Simulation summary

LiNbPtZn (F-43m) by SCAN → theoretical Eg (direct) 1.150 eV
AlCd2NaSe4 (I-4), at 2 gigapascals by DSH → theoretical Eg (direct) 3.132 eV
AgBr6LiPb2 (R3) by HSE06 → theoretical Eg (direct) 4.101 eV
Au2Rb2Te4Th (C2/m) by HSE06 → theoretical Eg (direct) 1.441 eV
wurtzite AlSb (P63mc), +1.5% biaxial strain in the (0001) plane by DD-r²SCANH → theoretical Eg (direct) 1.489 eV; vs measured: unstrained AlSb (zincblende, F-43m): smallest direct gap 2.3 eV (0 K, at zone centre)
AlMg2NaS4 (I-42m), biaxial ε∥ = +2.4%, (100) plane by PBEsol → theoretical Eg (direct) 3.215 eV
Al3In4P6Sb (Cm), [001], [010] shear strain component = +3% by evGW@r²SCAN → theoretical Eg (direct) 2.023 eV
Ga2Mg3O6 (R3m) by HSE06 → theoretical Eg (direct) 4.386 eV
ordered In0.25Ga0.25Al0.5N (P-42m), biaxial ε∥ = +0.8%, (110) plane by HSE06 → theoretical Eg (direct) 3.005 eV
ordered Mg0.2Hg0.8S0.8Se0.2 (R3m), biaxial ε∥ = -0.8%, (0001) plane by r²SCAN+D3(BJ) → theoretical Eg (direct) 0.234 eV
I6SnSr2 (C2/m) by DD-r²SCANH → theoretical Eg (direct) 3.995 eV
ordered In0.2Ga0.8P (R3m) by HSE06 → theoretical Eg (direct) 1.976 eV, reciprocal of the direction-averaged inverse hole effective mass 0.285 m_e
O3Sc2 (C2/m), in the Ga2O3 lattice by LMBJ (remark: doubtful: a control may not isolate what it is meant to, or may not be quite as described) → theoretical Eg (direct) 4.527 eV; vs measured: unstrained O3Sc2 (Ia-3): band gap 6.0 eV (approximate)
Ga2NP (Pmc21) by HSE06 → theoretical Eg (direct) 1.121 eV
O4ScTa (P2/c), in the ScBiO4 lattice by r²SCAN0 → theoretical Eg (direct) 6.490 eV
ScAlTe3 (P21/m) by HSE06 → theoretical Eg (direct) 1.785 eV, reciprocal of the direction-averaged inverse hole effective mass 0.966 m_e